Calculated properties

crystal; space group; theory; remark; energy of mixing from CdZn3O4 and CdMg3O4 in the Amm2 structure [meV/atom]
orthorhombic CdMg₂ZnO₄; Amm2; r²SCAN; doubtful: it includes the strain energy of another functional's geometry; 1.899